Formula	Symmetry	Case	Method	Remark	Result
θ-alumina	C2/m	F interstitial migration, path: the lowest for long-range travel along one line, charge -1	hybrid DFT (HSE06)	not checked against measurements	diffusion barrier 0.63 eV; activation volume for migration (positive when the barrier increases with pressure) -2.7 Å^3; strain derivative of the migration barrier for biaxial strain in the (001) plane (tensile positive) 45 meV/%; dE_m/dε (uniaxial stress ∥ [100], tensile ε > 0) 111 meV/%
ruthenium adatom on a (110)-oriented, Ru/Si-terminated surface of CsCl-structure RuSi	-	ideal bulk-truncated surface	DFT (r2SCAN)	this method missed its lab check on pure metals' adatoms; its lowest form is Ru on Si's site plus Si adatom; uses lower magnetic states in which it wasn't relaxed	migration energy barrier in the [001] direction 0.91 eV; Q∥ (E_f + Em) for diffusion parallel to [001], stoichiometric crystal at 300 °C 4.03 eV; ΔE_mig (∥ [001], relative to lowest metastable state on path) 0.85 eV; migration energy barrier transverse to [001] 1.31 eV; sum of formation and migration energies for diffusion across [001], stoichiometric composition at 300 °C 4.44 eV; energy barrier for migration transverse to [001] from the lowest metastable minimum on the path 1.26 eV
Ir self-interstitial diffusion along the Σ3 (112)[11̄0] symmetric tilt GB in CsCl-type IrAl	-	-	DFT (r2SCAN)	not checked against measurements	energy barrier to migration along [11̄0] 1.07 eV; energy barrier to migration along [111̄] 1.46 eV; lowest-direction migration energy relative to bulk 0.42 eV; migration barrier in the easiest direction minus the bulk's, plus the segregation energy -2.53 eV
hexagonal niobium nitride	P6̄m2	Nb vacancy hopping, matrix self-diffusion	RPBE on r2SCAN geometries	not checked against measurements; activation energies built on it missed their lab check	migration barrier in all three dimensions 2.97 eV
Al	Fm-3m	F migration by the interstitial mechanism, path: the lowest for long-range travel	RPBE	-	diffusion barrier 0.44 eV
tetragonal Ru₂Al₃	I4/mmm	Ru_Al-V_Al pair	DFT (r2SCAN)	this method missed its lab check on diffusion in compounds; its lowest form is Ru vacancy plus 2 × Ru on Al's site; uses lower magnetic states in which it wasn't relaxed	basal-plane migration energy 1.20 eV; Ea for diffusion in the a–b plane, formation energy included, stoichiometric material at 300 °C 4.94 eV; diffusion barrier within the basal plane with the lowest metastable state along the pathway as the energy zero 0.96 eV; saddle-point energy relative to the unreconstructed defect, in the basal plane 0.96 eV
Nb4N3	I4/mmm	Ru migration by the vacancy mechanism, on Nb's site, paired with a vacancy of Nb	HSE06 on r2SCAN geometries	not checked against measurements; a hybrid on so coarse a k-mesh is unreliable in a metal; activation energies built on it missed their lab check	migration energy in the (001) plane 3.54 eV
zinc-blende indium phosphide	F4̄3m	Si interstitial migration, path: the lowest for long-range travel, charge +2	DFT (r2SCAN)	-	diffusion barrier 1.27 eV
orthorhombic Ni₅Al₃	Cmmm	Ni vacancy, with lattice parameters ordered a < b	DFT (r2SCAN)	this method missed its lab check on diffusion in compounds	migration energy along a 1.43 eV; Qa (E_f + Em), stoichiometric crystal at 300 °C 2.51 eV; migration barrier along the a axis relative to the lowest metastable state on the path 1.28 eV; Em along b 1.43 eV; b-axis diffusion activation energy, E_f + Em, stoichiometric crystal at 300 °C 2.51 eV; migration barrier along the b axis relative to the lowest metastable state on the path 1.28 eV
diffusion of the Si vacancy along the (011) twin boundary in MnP-type NiSi	-	-	DFT (PBEsol)	not checked against measurements	energy barrier to migration along [100] 0.90 eV; energy barrier to migration along [011̄] 1.13 eV; lowest-direction migration energy relative to bulk -0.05 eV; migration barrier in the easiest direction minus the bulk's, plus the segregation energy -0.34 eV
RuTi	Pm-3m	Cu migration by the vacancy mechanism, on Ti's site, paired with a vacancy of Ti	DFT (r2SCAN)	not checked against measurements; an upper bound; activation energies built on it missed their lab check	migration barrier in all three dimensions 2.68 eV; maximum saddle-point energy of the dopant-moving jumps, with the lowest dopant–vacancy pair as zero 2.00 eV
cubic zirconium nitride	Fm3̄m	Co diffusion via vacancies, occupying the Zr lattice site, associated with a missing Zr atom	HSE06 on r2SCAN geometries	not checked against measurements; a hybrid on so coarse a k-mesh is unreliable in a metal; activation energies built on it missed their lab check	migration barrier in all three dimensions 3.23 eV
the Si adatom on Si-terminated MnP-type IrSi(011)	-	ideal cut, lowest-energy termination	RPBE	the same calculation in r2SCAN missed its lab check on pure metals' adatoms; the perfect crystal would probably distort at 0 K; the crystal distorts easily, so it may depend on the cell	migration energy barrier in the [100] direction 1.29 eV; migration energy barrier transverse to [100] 0.43 eV
LaSi2	I41/amd	interstitial Si	RPBE	the same calculation in r2SCAN missed its lab check on diffusion in compounds; a lower path may exist	basal-plane migration energy 0.66 eV; Ea for diffusion in the a–b plane, formation energy included, stoichiometric material at 300 °C 2.93 eV; migration barrier along c 0.83 eV; activation energy for diffusion along c (formation + migration), stoichiometric crystal at 300 °C 3.11 eV
monoclinic HZO	Pc	B interstitial migration, an ordered alloy, path: the lowest for long-range travel along one line, charge -1	hybrid DFT (HSE06)	not checked against measurements	diffusion barrier 1.55 eV
diffusion of the As interstitial or interstitialcy along the Σ5 (001) twist grain boundary in diamond-cubic Si	-	net charge 0 e	DD-PBE0	not checked against measurements	energy barrier to migration along [310] 1.91 eV; energy barrier to migration along [1̄30] 1.95 eV; lowest-direction migration energy relative to bulk 1.70 eV; migration barrier in the easiest direction minus the bulk's, plus the segregation energy -0.26 eV
wurtzite zinc oxide	P6₃mc	Hf interstitial migration, path: the lowest for long-range travel within one plane, charge +4	hybrid DFT (HSE06)	not checked against measurements	diffusion barrier 2.05 eV; activation volume for migration (positive when the barrier increases with pressure) 1.1 Å^3; strain derivative of the migration barrier for biaxial strain in the (001) plane (tensile positive) 77 meV/%; minimum strain derivative of the migration barrier over orientations, uniaxial stress along [100] (tensile strain positive) -2 meV/%; max. dE_m/dε over orientations (uniaxial stress ∥ [100], tensile ε > 0) 36 meV/%
diamond-cubic Ge	Fd-3m	Sn migration by the interstitial mechanism, path: the lowest for long-range travel, charge +2	DFT (PBEsol)	-	diffusion barrier 1.13 eV
α-titanium	P6₃/mmc	vacancy-mediated Ag diffusion on the Ti sublattice, path: the lowest for long-range travel within one plane	DFT (PBEsol)	-	diffusion barrier 0.72 eV
MoN	Pnma	Mo migration by the vacancy mechanism, self-diffusion, axes b < c < a	HSE06 on r2SCAN geometries	not checked against measurements; the perfect host can distort, which makes this less sure; a lower path may be missing; a hybrid on so coarse a k-mesh is unreliable in a metal; activation energies built on it missed their lab check	migration barrier in all three dimensions 2.50 eV
the Mo vacancy on bcc Mo(321)	-	in a larger cell of 144 sites, ideal cut	DFT (PBEsol)	the same calculation in r2SCAN missed its lab check on pure metals' adatoms; a lower path may exist	migration energy barrier transverse to [1̄11] 2.57 eV
beta-silicon nitride	-	Ca interstitial migration, path: the lowest for long-range travel along one line, charge +2	hybrid DFT (HSE06)	not checked against measurements	diffusion barrier 0.15 eV; activation volume for migration (positive when the barrier increases with pressure) 0.5 Å^3; strain derivative of the migration barrier for biaxial strain in the (001) plane (tensile positive) -24 meV/%; dE_m/dε (uniaxial stress ∥ [100], tensile ε > 0) -7 meV/%
fluorite-type CoSi2	Fm-3m	Ga migration by the vacancy mechanism, path: the lowest for long-range travel, on Co's site, paired with a vacancy of Co	DFT (r2SCAN)	not checked against measurements	diffusion barrier 3.30 eV; activation volume for migration (positive when the barrier increases with pressure) 8.0 Å^3; strain derivative of the migration barrier for biaxial strain in the (001) plane (tensile positive), minimum over orientations -149 meV/%; maximum ∂Em/∂ε_biax over orientations, (001) plane, tensile strain positive -29 meV/%; minimum strain derivative of the migration barrier over orientations, uniaxial stress along [100] (tensile strain positive) -55 meV/%; max. dE_m/dε over orientations (uniaxial stress ∥ [100], tensile ε > 0) 19 meV/%
4H-SiC	P63mc	B migration by the vacancy mechanism, path: the lowest for long-range travel within one plane, on C's site, paired with a vacancy of C, charge -1	hybrid DFT (HSE06)	not checked against measurements	diffusion barrier 4.20 eV
tetragonal dititanium nitride	P4₂/mnm	Ni interstitial migration	DFT (r2SCAN)	not checked against measurements	activation energy for migration in the [001] direction 0.51 eV; migration barrier in all three dimensions 2.78 eV; formation energy of the highest transition state for Ni migration, referenced to bulk Ni 3.06 eV
c-indium oxide	-	Ge interstitial migration, path: the lowest for long-range travel, charge +4	DFT (PBEsol)	depends on the cell's size; not checked against measurements	diffusion barrier 1.06 eV
diffusion of the Mo self-interstitial along the coincidence interface of tetragonal MoSi2(110) with β-Si3N4(0001)	-	coincidence-site match of 3:1 surface cells, θ = 29.9°, Si₃N₄ strain 3.1%, 2.8%	DFT (r2SCAN)	this method missed its lab check; an idealized interface; metastable, as the host can rebuild around the defect; a path might leave an antisite behind	energy barrier to migration along [1̄11] 2.68 eV; Ea for in-plane migration perpendicular to [1̄11] 2.68 eV; lowest-direction migration energy relative to bulk 1.29 eV; migration barrier in the easiest direction minus the bulk's, plus the segregation energy -6.14 eV
diffusion of the Si vacancy in bulk C11b MoSi2	-	-	RPBE	not checked against measurements	migration barrier Em 0.53 eV
diffusion of the Co vacancy in bulk B20 CoSi	-	-	DFT (r2SCAN)	this method missed its lab check; the saddle's electronic state is unsure	migration barrier Em 3.40 eV
hcp Ru	P63/mmc	Mg migration by the vacancy mechanism, path: the lowest for long-range travel, on Ru's site, paired with a vacancy of Ru	DFT (PBEsol)	-	diffusion barrier 2.39 eV
tantalum vacancy defect at the (211)-oriented surface of CuAl₂-type Ta₂Si terminated by silicon atoms	-	lowest-energy surface reconstruction found within the (1×1) cell	DFT (r2SCAN)	this method missed its lab check on pure metals' adatoms; a lower path may exist; a lower form of the defect may exist; may include the magnetism of the slab's underside; uses lower magnetic states in which it wasn't relaxed; this form of the face wouldn't be stable in equilibrium	migration energy barrier in the [1̄11] direction 4.39 eV; Q∥ (E_f + Em) for diffusion parallel to [1̄11], stoichiometric crystal at 300 °C 5.82 eV
Hf vacancy on Si-terminated C49 HfSi2(021)	-	ideal bulk-truncated surface	DFT (r2SCAN)	this method missed its lab check on pure metals' adatoms; its lowest form is Si vacancy plus Hf vacancy plus Si adatom; a lower path may exist; a lower form of the defect may exist; another, rearranged cut of this plane is lower; this ideal face wouldn't be stable in equilibrium	migration energy barrier in the [100] direction 2.94 eV; Q∥ (E_f + Em) for diffusion parallel to [100], stoichiometric crystal at 300 °C 3.92 eV; ΔE_mig (∥ [100], relative to lowest metastable state on path) 2.23 eV; height of the saddle point above the unreconstructed defect for motion along [100] 2.65 eV; migration energy barrier transverse to [100] 3.49 eV; sum of formation and migration energies for diffusion across [100], stoichiometric composition at 300 °C 4.48 eV